{"formula": "Co2Ni2Cu3", "sg": "Imm2", "xc": "DFT-HSE06", "mean density of states in a window of roughly ±0.2 eV centred on EF [states/eV per atom]": 0.329, "degree of spin polarisation around EF [%]": -32.31, "highest spin magnetic moment among all atomic sites [μ_B]": 2.235}